Simulation summary

Q: What does DFT (r2SCAN) give for Bi2OF4 (C2/c)?
A: The net magnetic moment μ is 0.00 μB per atom.

Q: What does DFT-PBEsol give for half-Heusler MgPtSb (F-43m)?
A: The net magnetic moment μ is 0.00 μB per atom.

Task: estimate the DFT (r2SCAN) result for Ag3Ga (P-6m2).
Answer: net magnetic moment μ 0.00 μB per atom

Q: What does DFT (r2SCAN) give for Pr2Cd5 (Ibam) (remark: 4f moments left out)?
A: The net magnetic moment μ is 0.00 μB per atom.